At the the study of a defect (r²SCAN, against HSE06's band edges) level, S-site N in Mg<sub>3</sub>CdS<sub>4</sub> in #215 shows a defect formation energy for a midgap Fermi level, minimized over the allowed atomic chemical potentials of 2.61 eV.

According to DFT (r2SCAN), PdSi<sub>29</sub>N<sub>40</sub> in #1 has a calculated E<sub>g</sub> of 0.7 eV.

At the r²SCAN+rVV10 level, Dy<sub>3</sub>SnSe<sub>2</sub> in #71 (remark: 4f moments left out) shows a magnetic moment of 0.0 μB per atom.

According to DFT (PBEsol), Ta<sub>2</sub>Ni<sub>3</sub>Rh<sub>3</sub> in #47 has a magnetic moment of 0.0 μB per atom.

According to the study of a defect (r²SCAN, against HSE06's band edges), Cu-site Au in Cu<sub>3</sub>PSe<sub>2</sub>S<sub>2</sub> in #31 has a defect formation energy for a midgap Fermi level, minimized over the allowed atomic chemical potentials of 0.69 eV and a defect formation energy at mid-gap on the lowest-energy site under the most favorable growth conditions of 0.69 eV.

According to DFT (r2SCAN), PbZn16Si7O40 in Cm has an enthalpy of formation of -1.7 eV per atom.

According to DFT (r2SCAN), LuNi<sub>2</sub>Si<sub>3</sub> in #139 has an enthalpy of formation of -0.7 eV per atom.

At the r²SCAN+U ΔSCF, scaled to measurement level, Gd<sub>3</sub>(BO<sub>3</sub>)<sub>2</sub>F<sub>3</sub> in #15 shows an estimated lowest 4f→5d absorption energy of Ce³⁺ of 4.21 eV.

According to r²SCANh, Mg<sub>16</sub>Sn<sub>16</sub>BiP<sub>31</sub> in #5 has a calculated electronic band gap E<sub>g</sub> with SOC included of 1.91 eV, a calculated density of 3.57 g cm⁻³ and an E<sub>compound</sub> − E<sub>competing</sub> phases of 14 meV per atom.

At the DFT (r2SCAN) level, a (11-26) slab of Cd<sub>2</sub>Ga<sub>2</sub>O<sub>5</sub> in #160 shows a γ<sub>surf</sub> of 0.7 J/m2.

According to the study of a defect (r²SCAN+rVV10, against HSE06's band edges), Zn on Ga's site in InGa2As3 in Cc has a defect formation energy for a midgap Fermi level, minimized over the allowed atomic chemical potentials of -0.03 eV.

At the DFT (r2SCAN) level, Sc<sub>7</sub>Pt<sub>2</sub>S<sub>2</sub> in #44 shows an average volume per atom of 20 Å³/atom.

At the DFT (PBEsol) level, La<sub>2</sub>Zn<sub>5</sub>Al in #38 shows a G of 42 GPa and an elastic modulus (E) of 104 GPa.

According to RPA, on RPBE's structures, a (100) slab of Ti<sub>8</sub>ON<sub>7</sub> in #225 has an E<sub>ads</sub>^RPA(CO) of -0.60 eV.

According to hybrid DFT (HSE06), Ca<sub>2</sub>ZnAsN in #11 has a calculated smallest direct gap of 1.65 eV and a calculated electronic band gap E<sub>g</sub> with SOC included of 1.45 eV.

At the DFT (r2SCAN) level, Ag<sub>4</sub>In in #62 shows an enthalpy of formation of 0.0 eV per atom.

According to DFT (r2SCAN), a (001) slab of Co2NdGe2 in I4/mmm has a ΔE_H* (r2SCAN) of -0.28 eV, a ΔE_S* (r2SCAN) of -3.00 eV and a r²SCAN adsorption energy difference ΔE_H* − ΔE_S* of 2.72 eV.

At the DFT (r2SCAN) level, Pr2MoC2 in P42/mnm shows a G of 65 GPa and an elastic modulus (E) of 167 GPa.

At the r²SCAN+rVV10 level, a (010) slab of orthorhombic La<sub>2</sub>Ti<sub>2</sub>O<sub>7</sub> in #36 shows an ionization potential of 6.8 eV.

According to hybrid DFT (HSE06), Rb7O3F in Cmcm has a calculated E<sub>g</sub> of 2.3 eV.

According to DFT (r2SCAN), Ca3(BO3)2 in R-3c has a crystal elongation from the Wulff construction of 1, a Wulff shape flatness of 1.62, a fractional area of the dominant set of symmetry-equivalent faces on the Wulff polyhedron of 36 %, a mean specific surface energy of the Wulff polyhedron of 0.92 J/m2, an energy of formation for a particle 5 nanometres in size of -3.058 eV per atom and a Wulff shape sphericity Ψ of 0.90.

At the derived from a search for surface states (r²SCAN) level, stannite Cu2ZnGeS4 shows a semi-local surface gap normalised to the bulk value, E<sub>g</sub>,surf/E<sub>g</sub>,bulk of 100 %.

According to r²SCAN+rVV10, Lu<sub>4</sub>GaS<sub>3</sub> in #139 (remark: 87% if the elements aren't told apart) has a fractional area of the dominant set of symmetry-equivalent faces on the Wulff polyhedron of 60 %.

At the r²SCAN+U level, CuCoP<sub>2</sub>O<sub>7</sub> in #1 shows an enthalpy of formation of -2.0 eV per atom.

At the DD-r²SCANH with spin-orbit coupling level, Sr<sub>3</sub>Sn<sub>2</sub>O<sub>7</sub> in #63 shows an energy by which the lowest direct gap exceeds the band gap with the DD-r2SCANH functional of 0.13 eV.

At the hybrid DFT (HSE06) level, Rb<sub>2</sub>KYF<sub>6</sub> in #14 shows a calculated E<sub>g</sub> of 8.5 eV.

At the DFT (r2SCAN) level, Nb3Mo13 in Pm-3m shows a bulk modulus K of 256 GPa.

At the r²SCAN+rVV10 level, Ag<sub>2</sub>CdSnSeS<sub>3</sub> in #8 shows an enthalpy of formation of -0.4 eV per atom.

According to hybrid DFT (HSE06), AlSe in #160 has an average volume per atom of 28 Å³/atom.

According to r²SCAN+D4, ZrGe<sub>16</sub>Si<sub>15</sub>S<sub>48</sub> in #1 has a bulk modulus K of 18 GPa.

According to DFT-LDA, Ce<sub>4</sub>Ni<sub>3</sub>Pt in #25 (compare: mixture) has a V<sub>LDA</sub> of 19.51 Å³/atom, a formation energy in the local density approximation of -0.386 eV per atom and a LDA max. site moment of 0.00 μ_B.

According to DFT (r2SCAN), Rb<sub>2</sub>Zn<sub>3</sub>S<sub>4</sub> in #72 has a Fröhlich α<sub>e</sub> of 1.55, an electron Fröhlich polaron binding energy E<sub>pol</sub> of 43.0 meV, an effective mass of the large electron polaron of 0.360 mₑ, an electronic dielectric constant used for the polaron calculation of 4.20, a static relative permittivity ε<sub>s</sub> entering the polaron model of 9.1 and a mode-averaged longitudinal polar-optical phonon energy of 27 meV.